DFT results

PBE+D3(BJ) run on Cs₃BrI₂ (Cmmm), neutral vacancy on the iodine sublattice (VI), 24-atom cell (remark: doubtful) finished: total magnetic moment per cell = 0.111 μB, largest atomic spin magnetic moment = 0.027 μB
r²SCAN+rVV10 run on MnS (I-4m2), Zn substituting for Mn, 1 in 16 finished: total magnetic moment per cell = 5 μB, largest atomic spin magnetic moment = 4.134 μB
DFT (PBE) run on Li4AgF5 (C2/m), neutral Li vacancy (6-fold site), 30-atom cell finished: total magnetic moment per cell = 1 μB, largest atomic spin magnetic moment = 0.200 μB
DFT (PBEsol) run on Sn₃GeO₈ (Immm), neutral vacancy on the tin sublattice (VSn) (site 2 of 2), 24-atom cell finished: total magnetic moment per cell = 3.997 μB, largest atomic spin magnetic moment = 0.624 μB
DFT (r2SCAN) run on In5NP2As2 (Cm), neutral In vacancy (site 2 of 5), 30-atom cell (remark: doubtful: the moment doesn't fit the electron count, so bands are partly filled on this k-mesh) finished: total magnetic moment per cell = 2.111 μB, largest atomic spin magnetic moment = 0.687 μB
optB86b-vdW run on Ge7Si5 (P3m1), As substituting for Ge (site 6 of 7), 3.57% As (remark: doubtful) finished: total magnetic moment per cell = 0.001 μB, largest atomic spin magnetic moment = 0.000 μB
DFT (PBE) run on elpasolite Rb2NaFeF6, substitutional K impurity at the Rb site, 1 in 8 finished: total magnetic moment per cell = 20 μB, largest atomic spin magnetic moment = 4.152 μB
DFT (PBE) run on SnGeSiN₄ (Pm), aluminum at the germanium position (AlGe) (site 1 of 2), 1 in 4 (remark: doubtful: the moment doesn't fit the electron count, so bands are partly filled on this k-mesh) finished: total magnetic moment per cell = 0.672 μB, largest atomic spin magnetic moment = 0.204 μB
DFT (r2SCAN) run on Cd₆SSe₄Te (P3m1), neutral vacancy on the cadmium sublattice (VCd) (site 6 of 6), 36-atom cell (remark: doubtful: the moment doesn't fit the electron count, so bands are partly filled on this k-mesh) finished: total magnetic moment per cell = 1.556 μB, largest atomic spin magnetic moment = 0.224 μB
DFT (PBE) run on monoclinic LaTaO₄, zirconium at the tantalum position (ZrTa), 1 in 4 finished: total magnetic moment per cell = 0.924 μB, largest atomic spin magnetic moment = 0.092 μB
SCAN run on Sr₂MgH₆ (P3̄m1), neutral interstitial lithium (Liᵢ), 27-atom cell (remark: doubtful) finished: total magnetic moment per cell = 0.256 μB, largest atomic spin magnetic moment = 0.009 μB
PBE+D3 run on GaAlP2 (R3m), S substituting for P (next to 3 Al and 1 P), 1 in 14 finished: total magnetic moment per cell = 0.994 μB, largest atomic spin magnetic moment = 0.525 μB
DFT-LDA run on CrGaS2Br2 (Pmm2), Hg substituting for Ga, 16.7% Hg finished: total magnetic moment per cell = 17 μB, largest atomic spin magnetic moment = 3.128 μB
DFT-LDA run on WMoS₂Se₂ (P6̄m2), neutral sulfur antisite on the molybdenum site (SMo), 24-atom cell (remark: doubtful: the moment doesn't fit the electron count, so bands are partly filled on this k-mesh) finished: total magnetic moment per cell = 0.511 μB, largest atomic spin magnetic moment = 0.105 μB
DFT (r2SCAN) run on Mg₂SnSiN₄ (I4̄), neutral magnesium antisite on the silicon site (MgSi), 40-atom cell finished: total magnetic moment per cell = 2 μB, largest atomic spin magnetic moment = 0.248 μB
hybrid DFT (HSE06) run on cubic Mg₂Si, neutral vacancy on the silicon sublattice (VSi), 24-atom cell (remark: doubtful) finished: total magnetic moment per cell = 0.250 μB, largest atomic spin magnetic moment = 0.004 μB